DFT results

formula & case & theory & remark & result \\
\hline
Ga_i near the a-Al2O3/a-InGaZn4O7 interface & site in a-Al2O3 at 4.6 Å from interface no. 2, coordinated by 4 O in the +3 state and by 1 O in the +1 state & hybrid DFT (HSE06) & one site in one model; this method missed its lab check & isotropic Ga-69 hyperfine coupling of the atom with the most spin (charge state +2) 6061.3 MHz \\
indium vacancy near the Al2O3/In0.5Ga0.5As(110) interface & In0.5Ga0.5As side of interface 2, 2.6 Å in, lower In0.5Ga0.5As (110) face against Al2O3, 4 As first neighbours & hybrid DFT (HSE06) & one site in one model; the carrier is trapped on other atoms nearby; the defect moves or rebonds away from this site; this method missed its lab check & isotropic Ga-69 hyperfine coupling of the atom with the most spin (charge state -2) 1174.8 MHz \\
P vacancy near the pseudomorphic In0.5Ga0.5P/GaAs(001) interface & 6.3 Å into In0.5Ga0.5P from interface 1, local environment 2 Ga + 2 In & hybrid DFT (HSE06) & one site in one model; this method missed its lab check & isotropic Ga-69 hyperfine coupling of the atom with the most spin (charge state 0) 1993.0 MHz \\
substitutional Ga on the As site near the interface of HfO2 on GaAs(110) & 3.1 Å into the GaAs from interface 1, the upper (110) face of GaAs against HfO2, site bonded to 4 Ga & hybrid DFT (HSE06) & one site in one model; this method missed its lab check & isotropic Ga-69 hyperfine coupling of the atom with the most spin (charge state +1) -103.9 MHz \\